Calculated properties

AsH3 adsorbed on bare Ta(110), coverage 0.81 per nm², reacted: split into As (on Ta) and 3 × H (on Ta), 3 As-H bonds opened by RPBE → shortest interfacial As-Ta bond, adsorbate As to substrate Ta 2.57 Å